Within r2SCAN, against HSE06's band edges, Ba$_{\mathrm{Sn}}$ in Al$_{2}$SnO$_{5}$ [No. 63] is found to have a donor level below the CBM of 3.54 eV.